Computed values

AlH(CH3)2 adsorbed on Al-terminated θ-CuAl2(001) precovered with 2.2 acac per nm², 1.83 nm² cell, acac: acetylacetonate / rev-vdW-DF2 (remark: the surface itself rearranges; the layer rearranges into a lower form than its reference) / shortest adsorbate-to-substrate Al–Cu bond distance: 2.52 Å / minimum Al-Al bond length between adsorbate and surface: 2.72 Å / shortest adsorbate-to-substrate C–Al bond distance: 2.23 Å / shortest adsorbate-to-substrate H–Al bond distance: 1.77 Å / longest intra-adsorbate Al-C bond length: 2.17 Å / Al-H bond length of the adsorbed species: 1.73 Å
AlMe2F adsorbed on bare Cu(111), molecular adsorption, coverage 1.14 nm⁻² / rev-vdW-DF2 / shortest Al(adsorbate)-Cu(surface) bond length: 2.75 Å